First-principles data

Within GGA-PBE, tetragonal ordered Zr<sub>0.5</sub>Ti<sub>0.5</sub>N [P4/mmm] is found to have a lattice constant a of 3.151 Å and a lattice constant c of 4.438 Å.

fcc Ag was studied in r²SCAN, where its density of states within about 0.4 eV of the Fermi level equals 0.273 states/eV per atom, its shear modulus (Hill average) equals 30.79 GPa, its Young's modulus (Hill average) equals 84.13 GPa, its elastic constant C11 equals 127.0 GPa, its elastic constant C12 equals 93.56 GPa and its elastic constant C44 equals 46.28 GPa. Experimentally, it has a shear modulus of 27 GPa (approximate), a Young's modulus of 76 GPa (fcc, annealed), a C11 of 119 GPa (single crystal), a C12 of 92 GPa (cubic, single crystal, 298 K, adiabatic) and a C44 of 45.3 GPa (single crystal, 298 K).

A (11-20) slab of trigonal ordered Mg<sub>0.5</sub>Cd<sub>0.5</sub>S<sub>0.5</sub>Se<sub>0.5</sub> [P3m1] (10.4 Å film) was studied in RPBE+D3, where its electron affinity equals 3.75 eV.

tetragonal Cd1 Ga1 In1 Se4 [I-4] was studied in GGA-PBEsol, where its mean electron mass equals 0.11 electron masses.

Within GFN1-xTB (tight binding), a S<sub>P</sub> center in zinc-blende BP (1 in 27) is found to have a calculated widest gap near the Fermi level of 1.980 eV and a calculated gap between filled and empty levels of 0.000 eV. In experiments on undoped BP (F-43m), the band gap is 2.0 eV (298 K).

triclinic ordered K<sub>2</sub>Se<sub>1.5</sub>S<sub>1.5</sub> [P1] was studied in GGA-PBEsol, where its volume equals 28.2 Å³ per atom.

A (010) slab of monoclinic ordered Ta<sub>0.5</sub>Nb<sub>0.5</sub>As<sub>0.5</sub>P<sub>0.5</sub> [Pc] (14.5 Å film) was studied in r²SCAN, where its mean distance to the nearest neighbour equals 2.524 Å, its distance between the film's outermost nuclei equals 13.61 Å and its shortest distance between two atoms equals 2.391 Å.

Within GGA-PBEsol, the (010) surface of Ta2NbCN2 [Amm2] (13.7 Å film) is found to have a density of states within about 0.2 eV of the Fermi level of 0.417 states/eV per atom.